First-principles data

Compound	Space group	Functional	Result
KBaI<sub>3</sub>	Pnma	PET-OMat-S+D3(BJ) (machine-learned potential)	bulk modulus 11 GPa
Hf<sub>2</sub>Zr<sub>3</sub>Ti<sub>3</sub>Si<sub>8</sub>	Pmm2	PET-MAD-S 1.6 (machine-learned potential)	energy of formation -0.5 eV/atom